Formula; Space group; Method; Remark; Formation energy [eV per atom]
Pb7S3SeTe3; R3m, rhombohedral; DFT-LDA; doubtful: it includes the strain energy of another functional's geometry; -0.55
Sn3Hf2Se10; P-3m1, trigonal; rev-vdW-DF2; -; -0.74
TiCdRb2O4; I-4, tetragonal; MACE-MPA-0 (machine-learned potential); -; -2.17
Zr3Hf3Y4O18; Cm, monoclinic; GGA-PBEsol; -; -3.48
In7NAs3Bi3; R3m, rhombohedral; MACE-MPA-0 (machine-learned potential); -; 0.07
BiAgBa; P63/mmc, hexagonal; WC; -; -0.68
GaAl3Ru4Mn4Nb4; P-43m, cubic; GGA-PBEsol; -; -0.38
Ni3Au6Sn2Bi; P3m1; rVV10; doubtful: it includes the strain energy of another functional's geometry; 0.07
Ga3Ni2Co2Hf; P-4m2, tetragonal; r²SCAN; -; -0.34
ordered In0.5Al0.5Cl3; C2, monoclinic; vdW-DF2; -; -1.51
Pb2Sc2S3Po2; P-3m1; MS0; doubtful: it includes the strain energy of another functional's geometry; -0.93
Al2NP; Pmn21, orthorhombic; SOGGA11; -; -0.84
UAsTe; I4/mmm; GGA-PBEsol; -; -0.62
Rh2LaP; Cmmm, orthorhombic; HSE; doubtful: it includes the strain energy of another functional's geometry; -1.26
IrPO2F6; Cmmm, orthorhombic; DFT-LDA; doubtful: it includes the strain energy of another functional's geometry; -1.62
Al4Co3Rh; P4/mmm, tetragonal; rSCAN; doubtful: it includes the strain energy of another functional's geometry; -0.70
Zr6TiY; P-6m2, hexagonal; SCAN+rVV10; doubtful: it includes the strain energy of another functional's geometry; 0.08
CoCsS2; R3m, rhombohedral; RPA@PBEsol; doubtful: it includes the strain energy of another functional's geometry; -0.74
Al4Pd5La; P4/mmm, tetragonal; PET-OMat-S (machine-learned potential); -; -0.81
Ag3Zn8; C2/m; HSE; -; -0.02
ZnCa4Te4S; Immm, orthorhombic; MS1; doubtful: it includes the strain energy of another functional's geometry; -1.44
C2H8ClNOSi; P-1, triclinic; r2SCAN+D3(BJ); -; -0.36
HgCd6Te7; I-4m2; r²SCAN; -; -0.51
Sr2N; R-3m, rhombohedral; rVV10; -; -0.66